Q: What does r2SCAN give for Sr$_3$Zr$_2$O$_6$(1 0 0) (No. 36)?
A: The work function is 2.6 eV.

Task: estimate the r2SCAN+D4 result for LiThBiTe (No. 164).
Answer: density 7.23 g/cm³ and energy above competing phases 117 meV/atom

Q: What does r2SCAN, harmonic give for Ba$_4$Ge$_3$O$_{10}$ (No. 15)?
A: The lowest optical phonon at Γ (negative if imaginary) by r2SCAN is 30 cm⁻¹, the highest phonon at Γ without the LO shift by r2SCAN is 775 cm⁻¹, the lowest phonon among the waves that double the cell (negative if imaginary) by r2SCAN is 16 cm⁻¹, the most imaginary phonon (negative, or 0 if there is none) by r2SCAN is 0 cm⁻¹, the top of the phonon spectrum by r2SCAN is 804 cm⁻¹ and the mean phonon frequency by r2SCAN is 315 cm⁻¹.

Q: What does r2SCAN give for TlGa$_3$N$_4$(1 0 0) (No. 121)?
A: The surface energy is 1.8 J/m².

Q: What does r2SCAN, against HSE06's band edges give for the $\mathrm{H_{i}}$ defect in SrAgCuSiTe$_4$ (No. 82)?
A: The defect's donor level, below the conduction-band bottom is 0.89 eV, the defect's acceptor level, above the valence-band top is 0.39 eV, the defect's deepest level, from the nearer band edge is 0.39 eV and the formation energy of interstitial H⁺ at the valence-band top is 1.24 eV.

Task: estimate the r2SCAN+rVV10 result for CuAu$_2$TaTe$_4$ (No. 23).
Answer: computed band gap 0.3 eV

Q: What does r2SCAN+D4 give for GeSi4As (I41/a)?
A: The magnetic moment is 0.0 μB per atom.

Task: estimate the r2SCAN+rVV10 result for KHf$_4$N$_5$ (No. 166).
Answer: shear modulus 111 GPa and Young's modulus 277 GPa

Task: estimate the r2SCAN result for CoPdPt$_2$ (No. 123).
Answer: largest atomic moment 2.34 μB, magnetisation 0.00 T, size of the spin polarisation at Fermi level 0.00 % and lead of parallel spins over the best other order -16 meV per magnetic atom

Q: What does r2SCAN give for KTiRu$_2$O$_6$ (No. 63)?
A: The bulk modulus is 63 GPa.

Task: estimate the derived from the study of a defect (r2SCAN, against HSE06's band edges), and from the study of self-trapping (r2SCAN, with the carrier's self-interaction removed) result for Ca2Sc2O5 (Cmcm).
Answer: cost of replacing a hole by a proton -1.58 eV

Task: estimate the r2SCAN+rVV10 result for W$_2$SiS$_6$ (No. 3).
Answer: shear modulus 20 GPa and Young's modulus 49 GPa

Task: estimate the r2SCAN+rVV10, against HSE06's band edges result for interstitial H in GaAl3Sb2As2 (P-4m2).
Answer: defect's deepest level, from the nearer band edge 0.25 eV, defect's donor level, below the conduction-band bottom 0.95 eV, defect's acceptor level, above the valence-band top 0.25 eV and formation energy of interstitial H⁺ at the valence-band top 1.59 eV

Task: estimate the r2SCAN result for BaY$_2$Pd$_3$ (No. 63).
Answer: density 7.08 g/cm³, energy above competing phases 78 meV/atom, cohesive energy 4.50 eV/atom and states at Fermi level 0.53 per eV per atom

Q: What does r2SCAN give for YHf4N6 (Cmcm)?
A: The magnetic moment is 0.0 μB per atom.

Task: estimate the r2SCAN+rVV10 result for Cu$_2$Bi$_3$I$_2$ (No. 166).
Answer: formation energy 0.1 eV per atom